DFT results

| Formula | System | Theory | Remark | Result |
|---|---|---|---|---|
| amorphous In-Ga-Zn-O (In:Ga:Zn = 3:1:2) | In atom (bonded to 6 O; 2.85 Å from the defect) at interstitial H (charge -1; as a hydroxyl; nearest metals Ga at 2.3 Å, Zn at 2.6 Å, In at 2.7 Å, Ga at 2.8 Å and In at 2.8 Å) | LAK on r2SCAN geometries | such values missed their lab check, which had only other elements; a learned potential made the glass; it may ionize in a larger cell; metals trap two of the electrons, and in HSE06 such forms are almost never as stable as charge +1 | quadrupole coupling constant C_Q of ¹¹⁵In -114 MHz |
| amorphous In2O3 | In atom (bonded to 5 O and 1 H; to 6 O without the defect; 2.13 Å from the defect) at an O vacancy holding one H (charge +1; as H on metal; the missing O was bonded to 4 In; nearest metals In at 2.0 Å, In at 2.3 Å, In at 2.4 Å, In at 2.8 Å and In at 4.0 Å) | r²SCAN | such values missed their lab check, which had only other elements; a learned potential made the glass | quadrupole coupling constant C_Q of ¹¹⁵In -232 MHz; η (EFG) 0.75 |
| amorphous In-Ga oxide (In:Ga = 1:1) | In atom (bonded to 5 O; to 6 O without the defect; 2.12 Å from the defect) at an O vacancy (charge +2; the missing O was bonded to 4 In; nearest metals In at 2.1 Å, In at 2.2 Å, In at 2.2 Å, In at 2.2 Å and Ga at 3.4 Å) | LAK on r2SCAN geometries | such values missed their lab check, which had only other elements; a learned potential made the glass | quadrupole coupling constant C_Q of ¹¹⁵In -251 MHz |
| amorphous In-Ga-Zn oxide (In:Ga:Zn = 1:3:6) | In atom (bonded to 5 O; 3.23 Å from the defect) at interstitial H (charge -1; as H on metal; nearest metals Zn at 1.6 Å, Zn at 1.8 Å, Ga at 2.5 Å, Zn at 3.1 Å and In at 3.2 Å) | r²SCAN | such values missed their lab check, which had only other elements; a learned potential made the glass; usually not the lowest form at this charge | quadrupole coupling constant C_Q of ¹¹⁵In 214 MHz; η (EFG) 0.36 |
| amorphous In-Zn oxide (In:Zn = 5:1) | In atom (bonded to 5 O; 3.63 Å from the defect) at an O vacancy holding two H (charge 0; as two H on metals; the missing O was bonded to 3 In; nearest metals In at 2.0 Å, In at 2.3 Å, In at 2.5 Å, Zn at 2.9 Å and In at 3.4 Å) | HSE06 on r2SCAN geometries | such values missed their lab check, which had only other elements; a learned potential made the glass | quadrupole coupling constant C_Q of ¹¹⁵In -117 MHz |
| amorphous In-Ga-Zn oxide (In:Ga:Zn = 5:1:6) | In atom (neighbours O at 2.12, 2.17, 2.18 and 2.20 Å; H at 1.86 Å; nearest metal Zn at 3.17 Å; 1.86 Å from the defect) at an O vacancy with one H 2.0 Å away (charge -1; as H on metal; the missing O was bonded to 1 In, 1 Ga and 1 Zn; the metals nearest to the vacant site are Zn at 1.6 Å, Ga at 1.7 Å, In at 2.3 Å, Zn at 3.4 Å and In at 3.4 Å) | r²SCAN | such values missed their lab check, which had only other elements; a learned potential made the glass; it may ionize in a larger cell; metals trap two of the electrons, and in HSE06 such forms are almost never as stable as charge +1 | quadrupole coupling constant C_Q of ¹¹⁵In 166 MHz; η (EFG) 0.80 |
| amorphous In-Ga-Zn oxide (In:Ga:Zn = 3:2:1) | In atom (bonded to 5 O at 2.06 to 2.27 Å), defect-free, quenched sample 8 | HSE06 on r2SCAN geometries | such values missed their lab check, which had only other elements; a learned potential made the glass | quadrupole coupling constant C_Q of ¹¹⁵In 396 MHz |
| amorphous InZnO_x (In/Zn = 1/2) | In atom (bonded to 5 O and 1 H; to 5 O without the defect; 2.04 Å from the defect) at interstitial H (charge -1; as H on metal; nearest metals In at 1.9 Å, In at 2.0 Å, Zn at 2.8 Å, In at 2.9 Å and Zn at 3.1 Å) | HSE06 on r2SCAN geometries | such values missed their lab check, which had only other elements; a learned potential made the glass; usually not the lowest form at this charge | quadrupole coupling constant C_Q of ¹¹⁵In 170 MHz |
| amorphous In-Ga-Zn-O (In:Ga:Zn = 3:1:1) | In atom (neighbours O at 2.13, 2.13, 2.20, 2.30 and 2.40 Å; H at 1.86 Å; nearest metal Ga at 2.93 Å; 1.86 Å from the defect) at an O vacancy with one H 2.8 Å away (charge -1; as H on metal; the missing O was bonded to 3 In; the metals nearest to the vacant site are In at 1.6 Å, In at 1.8 Å, In at 2.3 Å, In at 3.2 Å and Ga at 3.6 Å) | HSE06 on r2SCAN geometries | such values missed their lab check, which had only other elements; a learned potential made the glass; it may ionize in a larger cell; metals trap two of the electrons, and in HSE06 such forms are almost never as stable as charge +1 | quadrupole coupling constant C_Q of ¹¹⁵In 246 MHz; η (EFG) 0.86 |
| amorphous In-Ga-Zn-O (In:Ga:Zn = 2:3:1) | In atom (bonded to 5 O; to 4 O without the defect; 2.74 Å from the defect) at an O vacancy (charge +2; the missing O was bonded to 3 In; nearest metals In at 2.2 Å, In at 2.4 Å, In at 2.7 Å, Ga at 2.8 Å and Zn at 3.3 Å) | HSE06 on r2SCAN geometries | such values missed their lab check, which had only other elements; a learned potential made the glass | quadrupole coupling constant C_Q of ¹¹⁵In -278 MHz |
| amorphous InZnO_x (In/Zn = 2/1) | In atom (neighbours O at 2.12, 2.13, 2.13 and 2.16 Å; H at 1.78 Å; nearest metal Zn at 3.03 Å; 1.78 Å from the defect) at an O vacancy holding one H (charge -1; as H on metal; the missing O was bonded to 3 In; nearest metals In at 1.9 Å, In at 2.0 Å, In at 2.7 Å, Zn at 3.0 Å and Zn at 3.1 Å) | LAK on r2SCAN geometries | such values missed their lab check, which had only other elements; a learned potential made the glass; it may ionize in a larger cell; metals trap two of the electrons, and in HSE06 such forms are almost never as stable as charge +1 | quadrupole coupling constant C_Q of ¹¹⁵In -154 MHz; η (EFG) 0.65 |
| amorphous In-Ga-Zn oxide (In:Ga:Zn = 4:1:1) | In atom (bonded to 5 O; 3.64 Å from the defect) at an O vacancy (charge 0; the missing O was bonded to 4 In; nearest metals In at 1.8 Å, In at 2.0 Å, In at 2.4 Å, In at 2.7 Å and In at 3.6 Å) | LAK on r2SCAN geometries | such values missed their lab check, which had only other elements; a learned potential made the glass; it may ionize in a larger cell | quadrupole coupling constant C_Q of ¹¹⁵In 190 MHz |
| amorphous InGaO_x (In/Ga = 2/1) | In atom (bonded to 6 O at 2.14 to 2.46 Å), pristine structure from quench run 6 | HSE06 on r2SCAN geometries | such values missed their lab check, which had only other elements; a learned potential made the glass | quadrupole coupling constant C_Q of ¹¹⁵In -191 MHz |
| amorphous In-Ga oxide (In:Ga = 3:1) | In atom (bonded to 6 O; 3.51 Å from the defect) at interstitial H (charge -1; as a hydroxyl; nearest metals In at 2.5 Å, In at 2.5 Å, In at 2.6 Å, In at 2.8 Å and In at 3.2 Å) | HSE06 on r2SCAN geometries | such values missed their lab check, which had only other elements; a learned potential made the glass; metals trap two of the electrons, and in HSE06 such forms are almost never as stable as charge +1; includes a lasting rearrangement of the glass; the sign means little, as η is near 1 | quadrupole coupling constant C_Q of ¹¹⁵In -162 MHz |
| amorphous In-Ga-Zn-O (In:Ga:Zn = 4:2:3) | In atom (bonded to 5 O; 3.20 Å from the defect) at an O vacancy with one H 3.7 Å away (charge -1; as H on metal; the missing O was bonded to 1 In, 1 Ga and 2 Zn; the metals nearest to the vacant site are Zn at 1.6 Å, In at 2.0 Å, In at 2.2 Å, Zn at 2.3 Å and Ga at 3.0 Å) | LAK on r2SCAN geometries | such values missed their lab check, which had only other elements; a learned potential made the glass; it may ionize in a larger cell; metals trap two of the electrons, and in HSE06 such forms are almost never as stable as charge +1 | quadrupole coupling constant C_Q of ¹¹⁵In 153 MHz |
| amorphous In-Ga-Zn-O (In:Ga:Zn = 5:1:3) | In atom (bonded to 5 O; 2.07 Å from the defect) at an O vacancy with one H 3.7 Å away (charge +1; as H on metal; the missing O was bonded to 3 In and 1 Zn; the metals nearest to the vacant site are Zn at 1.6 Å, In at 2.1 Å, In at 2.6 Å, Zn at 3.0 Å and In at 3.0 Å) | r²SCAN | such values missed their lab check, which had only other elements; a learned potential made the glass; the sign means little, as η is near 1 | quadrupole coupling constant C_Q of ¹¹⁵In 183 MHz; η (EFG) 0.98 |